Crystal, Symmetry, System, Theory, Remark, Result
NaCl-type MgSe, -, self-trapped hole (STH), r2SCAN, no self-trapped carrier was found, trapping energy 0.00 eV
AgNb3O8, "Ibam, No. 72", self-trapped hole (STH), r2SCAN, -, trapping energy 0.47 eV; level above valence band 1.07 eV; distortion energy 0.60 eV; hopping barrier 0.17 eV
ordered ZnSnAs1.5P0.5, "C2, No. 5", electron self-trapping, r²SCAN+rVV10, no self-trapped carrier was found, trapping energy 0.00 eV
ordered Mg0.8Zn0.2Se, "R3m, No. 160", electron self-trapping, r²SCAN+rVV10, no self-trapped carrier was found, trapping energy 0.00 eV
Li4Ta3NbO12, R3, self-trapped electron, r2SCAN, -, trapping energy 0.65 eV; level below conduction band 1.52 eV; distortion energy 0.87 eV; hopping barrier 0.19 eV
CuAuSe4, "P2_1/m, No. 11", electron self-trapping, r2SCAN, no self-trapped carrier was found, trapping energy 0.00 eV
Y2(CN2)3, R-3c, self-trapped hole, r2SCAN, -, trapping energy 0.54 eV; level above valence band 1.34 eV; distortion energy 0.80 eV; hopping barrier 0.27 eV
IrSiS, "P2_1/c, No. 14", self-trapped hole (STH), r2SCAN, no self-trapped carrier was found, trapping energy 0.00 eV
Mg2GaPN4, "Pmn2_1, No. 31", self-trapped hole (STH), r2SCAN, -, trapping energy 0.16 eV; level above valence band 0.75 eV; distortion energy 0.59 eV
Ca5SeS4, C2/m, self-trapped hole, r2SCAN, no self-trapped carrier was found, trapping energy 0.00 eV
CaV2O6, "C2/m, No. 12", self-trapped hole (STH), r2SCAN, -, trapping energy 0.50 eV; level above valence band 1.40 eV; distortion energy 0.90 eV
Ba2AsSe3Br, "Pnma, No. 62", self-trapped hole (STH), r²SCAN+rVV10, no self-trapped carrier was found, trapping energy 0.00 eV
Pr2(HPO3)3·H2O, P21/c, self-trapped hole, r2SCAN, -, trapping energy 0.99 eV; level above valence band 3.22 eV; distortion energy 2.23 eV; hopping barrier 0.91 eV
orthorhombic GeS2, "Fdd2, No. 43", electron self-trapping, r²SCAN+rVV10, -, trapping energy 0.39 eV; level below conduction band 1.42 eV; distortion energy 1.03 eV
Sn3O4, "P4_2/mbc, No. 135", electron self-trapping, r2SCAN, no self-trapped carrier was found, trapping energy 0.00 eV
SrZnPF, "P4/nmm, No. 129", electron self-trapping, r2SCAN, no self-trapped carrier was found, trapping energy 0.00 eV